Computed values

| Formula | Symmetry | Case | Theory | Result |
|---|---|---|---|---|
| Zr₅C₄O | R3̄m, #166 | - | r2SCAN | electron-phonon resistivity at 300 K along the direction of highest conductivity 42.90 micro-ohm cm |
| Ni2GaGe | Pmm2 | spin-orbit: if heavy | r2SCAN | electron-phonon resistivity at 300 K along the direction of highest conductivity 6.28 micro-ohm cm; electrical resistivity anisotropy ratio (max/min) 6.75; phonon-limited resistivity at 77 K from the Ziman formula (r2SCAN, including any spin-orbit correction) 2.19 micro-ohm cm; temperature coefficient of the phonon-limited resistivity at 300 K (r2SCAN, with any spin-orbit correction) 0.365 % per K; r2SCAN Drude scattering time τ of electrons at 300 K, including any SOC correction 15.7 fs; ωp (r2SCAN + SOC correction, if any) 4.65 eV |
| ZrTi5C3 | C2/m | - | r2SCAN | electron-phonon resistivity at 300 K along the direction of highest conductivity 36.27 micro-ohm cm |
| Zr₂ScB₂N₂ | R3̄m, #166 | spin-orbit: if heavy | r2SCAN | electron-phonon resistivity at 300 K along the direction of highest conductivity 14.01 micro-ohm cm; electrical resistivity anisotropy ratio (max/min) 8.46; phonon-limited resistivity at 77 K from the Ziman formula (r2SCAN, including any spin-orbit correction) 1.19 micro-ohm cm; temperature coefficient of the phonon-limited resistivity at 300 K (r2SCAN, with any spin-orbit correction) 0.472 % per K; r2SCAN Drude scattering time τ of electrons at 300 K, including any SOC correction 15.6 fs; ωp (r2SCAN + SOC correction, if any) 3.97 eV |
| Cd₄Ti₅C₃ | R3̄m, #166 | - | r2SCAN | electron-phonon resistivity at 300 K along the direction of highest conductivity 12.20 micro-ohm cm; electrical resistivity anisotropy ratio (max/min) 5.54; Ziman resistivity ρe-ph at T = 77 K (r²SCAN) 2.45 micro-ohm cm; r2SCAN relative temperature coefficient of the electron-phonon resistivity, d(ln ρ)/dT, at 300 K 0.397 % per K; r2SCAN Drude scattering time τ at 300 K 16.6 fs; plasma energy ħω_p (r2SCAN) 4.19 eV |
| D03 Co₃Fe | - | - | PBEsol | electron-phonon resistivity at 300 K along the direction of highest conductivity 3.66 micro-ohm cm; average transport spin polarization P (phonon scattering only) 91 %; abs(mean current spin polarization), e–ph scattering only 91 %; maximum spin polarization of the phonon-limited current over all directions 91 % |
| VCrAlB2 | Cmcm | - | PBEsol | electron-phonon resistivity at 300 K along the direction of highest conductivity 15.77 micro-ohm cm; electrical resistivity anisotropy ratio (max/min) 5.24; phonon-limited electrical resistivity at 77 K from the Ziman formula 1.46 micro-ohm cm; temperature coefficient of resistivity (TCR) due to electron-phonon scattering at 300 K 0.463 % per K; Drude scattering time τ at 300 K 15.5 fs; unscreened plasma energy ħω_p calculated with the PBEsol functional 3.42 eV |
| HfMg₂B₆ | P6/mmm, #191 | - | PBEsol | electron-phonon resistivity at 300 K along the direction of highest conductivity 8.70 micro-ohm cm; electrical resistivity anisotropy ratio (max/min) 1.75; phonon-limited electrical resistivity at 77 K from the Ziman formula 0.40 micro-ohm cm; temperature coefficient of resistivity (TCR) due to electron-phonon scattering at 300 K 0.582 % per K; Drude scattering time τ at 300 K 18.1 fs; unscreened plasma energy ħω_p calculated with the PBEsol functional 5.16 eV |
| Cd₂Ti₅C₃ | R3̄m, #166 | - | PBEsol | electron-phonon resistivity at 300 K along the direction of highest conductivity 12.81 micro-ohm cm; electrical resistivity anisotropy ratio (max/min) 9.56; phonon-limited electrical resistivity at 77 K from the Ziman formula 2.18 micro-ohm cm; temperature coefficient of resistivity (TCR) due to electron-phonon scattering at 300 K 0.417 % per K; Drude scattering time τ at 300 K 20.3 fs; unscreened plasma energy ħω_p calculated with the PBEsol functional 3.64 eV |
| Zr₃B₄N | P6̄m2, #187 | spin-orbit: if heavy | r2SCAN | electron-phonon resistivity at 300 K along the direction of highest conductivity 22.86 micro-ohm cm; electrical resistivity anisotropy ratio (max/min) 1.11; phonon-limited resistivity at 77 K from the Ziman formula (r2SCAN, including any spin-orbit correction) 1.61 micro-ohm cm; temperature coefficient of the phonon-limited resistivity at 300 K (r2SCAN, with any spin-orbit correction) 0.466 % per K; r2SCAN Drude scattering time τ of electrons at 300 K, including any SOC correction 16.9 fs; ωp (r2SCAN + SOC correction, if any) 3.50 eV |
| Zr2Al5Si | P-4m2 | - | PBEsol | electron-phonon resistivity at 300 K along the direction of highest conductivity 13.01 micro-ohm cm; electrical resistivity anisotropy ratio (max/min) 1.74; phonon-limited electrical resistivity at 77 K from the Ziman formula 1.38 micro-ohm cm; temperature coefficient of resistivity (TCR) due to electron-phonon scattering at 300 K 0.401 % per K; Drude scattering time τ at 300 K 29.1 fs; unscreened plasma energy ħω_p calculated with the PBEsol functional 3.33 eV |
| Ru₄NdLa₄As₂P₂O₆ | I4/mmm, #139 | spin-orbit: if heavy | r2SCAN | electron-phonon resistivity at 300 K along the direction of highest conductivity 21.95 micro-ohm cm; electrical resistivity anisotropy ratio (max/min) 1081.5; phonon-limited resistivity at 77 K from the Ziman formula (r2SCAN, including any spin-orbit correction) 4.14 micro-ohm cm; temperature coefficient of the phonon-limited resistivity at 300 K (r2SCAN, with any spin-orbit correction) 0.387 % per K; r2SCAN Drude scattering time τ of electrons at 300 K, including any SOC correction 22.1 fs; ωp (r2SCAN + SOC correction, if any) 2.59 eV |
| AlCo₃Fe₂ | Cmmm, #65 | - | PBEsol | electron-phonon resistivity at 300 K along the direction of highest conductivity 4.54 micro-ohm cm; average transport spin polarization P (phonon scattering only) 88 %; abs(mean current spin polarization), e–ph scattering only 88 %; maximum spin polarization of the phonon-limited current over all directions 95 % |
| TbGaAl | P-6m2 | - | r2SCAN | electron-phonon resistivity at 300 K along the direction of highest conductivity 24.60 micro-ohm cm; electrical resistivity anisotropy ratio (max/min) 1.09; Ziman resistivity ρe-ph at T = 77 K (r²SCAN) 4.87 micro-ohm cm; r2SCAN relative temperature coefficient of the electron-phonon resistivity, d(ln ρ)/dT, at 300 K 0.353 % per K; r2SCAN Drude scattering time τ at 300 K 8.4 fs; plasma energy ħω_p (r2SCAN) 4.80 eV |
| Ni₆Si₂B | P6̄2m, #189 | - | PBEsol | electron-phonon resistivity at 300 K along the direction of highest conductivity 15.19 micro-ohm cm; electrical resistivity anisotropy ratio (max/min) 2.08; phonon-limited electrical resistivity at 77 K from the Ziman formula 3.85 micro-ohm cm; temperature coefficient of resistivity (TCR) due to electron-phonon scattering at 300 K 0.370 % per K; Drude scattering time τ at 300 K 12.0 fs; unscreened plasma energy ħω_p calculated with the PBEsol functional 4.19 eV |
| C15 Bi₂K | - | - | PBEsol | electron-phonon resistivity at 300 K along the direction of highest conductivity 26.85 micro-ohm cm; electrical resistivity anisotropy ratio (max/min) 1.00; phonon-limited electrical resistivity at 77 K from the Ziman formula 6.38 micro-ohm cm; temperature coefficient of resistivity (TCR) due to electron-phonon scattering at 300 K 0.337 % per K; Drude scattering time τ at 300 K 4.4 fs; unscreened plasma energy ħω_p calculated with the PBEsol functional 6.40 eV |
| AlB2-type NbB₂ | - | - | PBEsol | electron-phonon resistivity at 300 K along the direction of highest conductivity 8.35 micro-ohm cm; electrical resistivity anisotropy ratio (max/min) 1.04; phonon-limited electrical resistivity at 77 K from the Ziman formula 0.71 micro-ohm cm; temperature coefficient of resistivity (TCR) due to electron-phonon scattering at 300 K 0.450 % per K; Drude scattering time τ at 300 K 7.9 fs; unscreened plasma energy ħω_p calculated with the PBEsol functional 8.53 eV |
| Ni₆FeMn | P4/mmm, #123 | - | PBEsol | electron-phonon resistivity at 300 K along the direction of highest conductivity 2.98 micro-ohm cm; average transport spin polarization P (phonon scattering only) 84 %; abs(mean current spin polarization), e–ph scattering only 84 %; maximum spin polarization of the phonon-limited current over all directions 85 % |
| AlTi₄C₃ | P6₃/mmc, #194 | - | PBEsol | electron-phonon resistivity at 300 K along the direction of highest conductivity 12.24 micro-ohm cm; electrical resistivity anisotropy ratio (max/min) 4.59; phonon-limited electrical resistivity at 77 K from the Ziman formula 0.95 micro-ohm cm; temperature coefficient of resistivity (TCR) due to electron-phonon scattering at 300 K 0.467 % per K; Drude scattering time τ at 300 K 34.2 fs; unscreened plasma energy ħω_p calculated with the PBEsol functional 2.94 eV |
| Hf₂B₂C | R3̄m, #166 | - | PBEsol | electron-phonon resistivity at 300 K along the direction of highest conductivity 6.27 micro-ohm cm; electrical resistivity anisotropy ratio (max/min) 1.09; phonon-limited electrical resistivity at 77 K from the Ziman formula 0.51 micro-ohm cm; temperature coefficient of resistivity (TCR) due to electron-phonon scattering at 300 K 0.515 % per K; Drude scattering time τ at 300 K 40.8 fs; unscreened plasma energy ħω_p calculated with the PBEsol functional 4.26 eV |
| PdNi₂Co | P4/mmm, #123 | - | PBEsol | electron-phonon resistivity at 300 K along the direction of highest conductivity 2.32 micro-ohm cm; average transport spin polarization P (phonon scattering only) 88 %; abs(mean current spin polarization), e–ph scattering only 88 %; maximum spin polarization of the phonon-limited current over all directions 89 % |
| triclinic Bi₂Rh | - | - | r2SCAN | electron-phonon resistivity at 300 K along the direction of highest conductivity 46.68 micro-ohm cm |
| CaCu5-type Cu₅Y | - | - | PBEsol | electron-phonon resistivity at 300 K along the direction of highest conductivity 5.98 micro-ohm cm; electrical resistivity anisotropy ratio (max/min) 2.26; phonon-limited electrical resistivity at 77 K from the Ziman formula 1.67 micro-ohm cm; temperature coefficient of resistivity (TCR) due to electron-phonon scattering at 300 K 0.355 % per K; Drude scattering time τ at 300 K 15.2 fs; unscreened plasma energy ħω_p calculated with the PBEsol functional 5.81 eV |
| BeScSi | P6₃/mmc, #194 | - | PBEsol | electron-phonon resistivity at 300 K along the direction of highest conductivity 15.86 micro-ohm cm; electrical resistivity anisotropy ratio (max/min) 1.12; phonon-limited electrical resistivity at 77 K from the Ziman formula 1.18 micro-ohm cm; temperature coefficient of resistivity (TCR) due to electron-phonon scattering at 300 K 0.429 % per K; Drude scattering time τ at 300 K 13.2 fs; unscreened plasma energy ħω_p calculated with the PBEsol functional 4.75 eV |